Simulation summary

Q: What does HSE06 give for TiKFrCl6 (#216)?
A: The lowest optical phonon at the zone centre (negative if imaginary) is 17.29 cm⁻¹.